Simulation summary

compound, symmetry, system, functional, result
monoclinic AlGaBaO₄, C2, -, "a calculation of effective masses (r2SCAN on HSE06's structure, without spin-orbit coupling)", electron effective mass for density of states calculations 0.43 m_e; DOS effective mass m_d* for holes 4.54 m_e; average effective mass of holes 3.94 m_e; minimum energy separation to the next conduction band for states near the CBM 1.89 eV; smallest principal value of the conduction-band effective mass tensor 0.41 m_e; electron effective mass in the heaviest direction 0.48 m_e
monoclinic tantalum diantimonide (TaSb₂), C2/m, -, r2SCAN, elastic shear modulus 78 GPa; Young's modulus 190 GPa
orthorhombic SnCdLi₂S₄, Pmn2₁, -, a fit to the RPA's screening (on r2SCAN's bands), screening parameter μ 1.20 Å⁻¹
tetragonal ordered Mg₀.₂₅Hg₀.₇₅S, I4̄2m, "temperature: 900, bands: hse06, carriers: holes, doping: 19", "derived from AMSET without the carriers' screening of phonons (r2SCAN's bands fitted to HSE06's, with spin-orbit coupling), and from the phonons' Boltzmann equation (r2SCAN+rVV10)", "figure of merit zT at 900 K and optimal hole doping, with κ_l scaled from its 300 K value 2.19"
cubic Pd₆La₂H, Fm3̄m, -, r2SCAN, bulk modulus 123 GPa
monoclinic Ag₂RuSc₈, C2/m, (511̄) surface, r2SCAN, E_surf 1.24 J/m2
rhombohedral InBi₃S₆, R3m, -, "AMSET without the carriers' screening of phonons (r2SCAN's bands fitted to HSE06's, with spin-orbit coupling)", "POP share of the total hole scattering rate at 600 K (pure crystal) 92 %; AMSET p-type PF_best/PF_worst at 600 K and the optimal doping for the best axis 4.1; p-type PF_max (AMSET, best axis, 600 K) 2.9 μW/(cm K²); AMSET electrical conductivity at 600 K for a hole concentration of 10¹⁹ cm⁻³ 11 S/cm; hole drift mobility μ computed using AMSET at a carrier density of 10¹⁹ cm⁻³ and 600 K 7 cm²/Vs"
orthorhombic RuScB₄, Cmmm, -, r2SCAN, bulk modulus 244 GPa